{"formula": "dihafnium sulfide", "sg": "P6_3/mmc, hexagonal", "case": "at 600 K", "xc": "r²SCAN", "third-order anharmonic force in classically sampled thermal configurations as a percent of the harmonic force": 21, "4ph percentage of the scattering rate of heat-carrying modes": 19, "off-diagonal contribution to lattice thermal conductivity in percent": 0.00}
{"formula": "MgGa2Te2Se2", "sg": "P1", "case": "at 600 K", "xc": "r²SCAN+rVV10", "third-order anharmonic force in classically sampled thermal configurations as a percent of the harmonic force": 27, "4ph percentage of the scattering rate of heat-carrying modes": 14, "off-diagonal contribution to lattice thermal conductivity in percent": 3}
{"formula": "perovskite gadolinium orthogallate", "case": "at 300 K", "xc": "r²SCAN", "third-order anharmonic force in classically sampled thermal configurations as a percent of the harmonic force": 14, "4ph percentage of the scattering rate of heat-carrying modes": 5, "off-diagonal contribution to lattice thermal conductivity in percent": 7}
{"formula": "Rb3BAs2", "sg": "C2/c, monoclinic", "case": "at 300 K", "xc": "r²SCAN+rVV10", "third-order anharmonic force in classically sampled thermal configurations as a percent of the harmonic force": 24, "4ph percentage of the scattering rate of heat-carrying modes": 18, "off-diagonal contribution to lattice thermal conductivity in percent": 23}
{"formula": "RbLaSe2", "sg": "R-3m, rhombohedral", "case": "at 300 K", "xc": "r²SCAN+rVV10", "third-order anharmonic force in classically sampled thermal configurations as a percent of the harmonic force": 22, "4ph percentage of the scattering rate of heat-carrying modes": 11, "off-diagonal contribution to lattice thermal conductivity in percent": 2}
{"formula": "SrYCuS3", "sg": "Pnma, orthorhombic", "case": "at 600 K", "xc": "r²SCAN", "third-order anharmonic force in classically sampled thermal configurations as a percent of the harmonic force": 29, "4ph percentage of the scattering rate of heat-carrying modes": 17, "off-diagonal contribution to lattice thermal conductivity in percent": 19}
{"formula": "Mn3TiSe6", "sg": "R3, rhombohedral", "case": "at 300 K", "xc": "r²SCAN", "third-order anharmonic force in classically sampled thermal configurations as a percent of the harmonic force": 23, "4ph percentage of the scattering rate of heat-carrying modes": 6, "off-diagonal contribution to lattice thermal conductivity in percent": 14}
{"formula": "quartz-type boron arsenate", "sg": "P3_121, trigonal", "case": "at 600 K", "xc": "r²SCAN", "third-order anharmonic force in classically sampled thermal configurations as a percent of the harmonic force": 19, "4ph percentage of the scattering rate of heat-carrying modes": 23, "off-diagonal contribution to lattice thermal conductivity in percent": 13}
{"formula": "PtSnS4", "sg": "P2/m, monoclinic", "case": "at 300 K", "xc": "r²SCAN+rVV10", "third-order anharmonic force in classically sampled thermal configurations as a percent of the harmonic force": 14, "4ph percentage of the scattering rate of heat-carrying modes": 4, "off-diagonal contribution to lattice thermal conductivity in percent": 0.00}
{"formula": "VPt", "sg": "P4/mmm, tetragonal", "case": "at 300 K", "xc": "r²SCAN", "third-order anharmonic force in classically sampled thermal configurations as a percent of the harmonic force": 14, "4ph percentage of the scattering rate of heat-carrying modes": 7, "off-diagonal contribution to lattice thermal conductivity in percent": 0.00}
{"formula": "Sr2Cu(AsO4)2", "sg": "C2/m, monoclinic", "case": "at 300 K", "xc": "r²SCAN", "third-order anharmonic force in classically sampled thermal configurations as a percent of the harmonic force": 16, "4ph percentage of the scattering rate of heat-carrying modes": 19, "off-diagonal contribution to lattice thermal conductivity in percent": 18}
{"formula": "gadolinium niobate", "sg": "P2/c, monoclinic", "case": "at 300 K", "xc": "r²SCAN", "third-order anharmonic force in classically sampled thermal configurations as a percent of the harmonic force": 14, "4ph percentage of the scattering rate of heat-carrying modes": 4, "off-diagonal contribution to lattice thermal conductivity in percent": 5}
{"formula": "Ni2InSbO6", "sg": "R3, rhombohedral", "case": "at 300 K", "xc": "r²SCAN+U", "third-order anharmonic force in classically sampled thermal configurations as a percent of the harmonic force": 14, "4ph percentage of the scattering rate of heat-carrying modes": 3, "off-diagonal contribution to lattice thermal conductivity in percent": 2}
{"formula": "Mg3SeS2", "sg": "Cc, monoclinic", "case": "at 600 K", "xc": "r²SCAN", "third-order anharmonic force in classically sampled thermal configurations as a percent of the harmonic force": 30, "4ph percentage of the scattering rate of heat-carrying modes": 16}
{"formula": "Cs3Nb2Br9", "sg": "P63/mmc", "case": "at 300 K", "xc": "r²SCAN+rVV10", "third-order anharmonic force in classically sampled thermal configurations as a percent of the harmonic force": 22, "4ph percentage of the scattering rate of heat-carrying modes": 14, "off-diagonal contribution to lattice thermal conductivity in percent": 20}
{"formula": "BaPdTeO6", "sg": "P312, trigonal", "case": "at 600 K", "xc": "r²SCAN", "third-order anharmonic force in classically sampled thermal configurations as a percent of the harmonic force": 19, "4ph percentage of the scattering rate of heat-carrying modes": 11, "off-diagonal contribution to lattice thermal conductivity in percent": 6}
{"formula": "NbSe2Cl2", "sg": "P-1", "case": "at 300 K", "xc": "r²SCAN+rVV10", "third-order anharmonic force in classically sampled thermal configurations as a percent of the harmonic force": 16, "4ph percentage of the scattering rate of heat-carrying modes": 5, "off-diagonal contribution to lattice thermal conductivity in percent": 2}
{"formula": "Mo2O3", "sg": "R-3c", "case": "at 300 K", "xc": "r²SCAN+U", "third-order anharmonic force in classically sampled thermal configurations as a percent of the harmonic force": 16, "4ph percentage of the scattering rate of heat-carrying modes": 2, "off-diagonal contribution to lattice thermal conductivity in percent": 1}
{"formula": "AuOF", "sg": "R-3, rhombohedral", "case": "at 300 K", "xc": "r²SCAN", "third-order anharmonic force in classically sampled thermal configurations as a percent of the harmonic force": 15, "4ph percentage of the scattering rate of heat-carrying modes": 29, "off-diagonal contribution to lattice thermal conductivity in percent": 7}
{"formula": "rhombohedral tungsten disulfide", "case": "at 300 K", "xc": "r²SCAN+rVV10", "third-order anharmonic force in classically sampled thermal configurations as a percent of the harmonic force": 11, "4ph percentage of the scattering rate of heat-carrying modes": 6, "off-diagonal contribution to lattice thermal conductivity in percent": 0.00}
{"formula": "AgInSiSe4", "sg": "I-4", "case": "at 600 K", "xc": "r²SCAN+rVV10", "third-order anharmonic force in classically sampled thermal configurations as a percent of the harmonic force": 27, "4ph percentage of the scattering rate of heat-carrying modes": 33, "off-diagonal contribution to lattice thermal conductivity in percent": 18}
{"formula": "niobium pentoxide", "sg": "P2_1/m, monoclinic", "case": "at 300 K", "xc": "r²SCAN+rVV10", "third-order anharmonic force in classically sampled thermal configurations as a percent of the harmonic force": 14, "4ph percentage of the scattering rate of heat-carrying modes": 7, "off-diagonal contribution to lattice thermal conductivity in percent": 6}
{"formula": "Y2Ti2O5Se2", "sg": "I4/mmm, tetragonal", "case": "at 600 K", "xc": "r²SCAN", "third-order anharmonic force in classically sampled thermal configurations as a percent of the harmonic force": 23, "4ph percentage of the scattering rate of heat-carrying modes": 15, "off-diagonal contribution to lattice thermal conductivity in percent": 20}
{"formula": "YCu3S3", "sg": "P-31m, trigonal", "case": "at 300 K", "xc": "r²SCAN", "third-order anharmonic force in classically sampled thermal configurations as a percent of the harmonic force": 23, "4ph percentage of the scattering rate of heat-carrying modes": 28, "off-diagonal contribution to lattice thermal conductivity in percent": 16}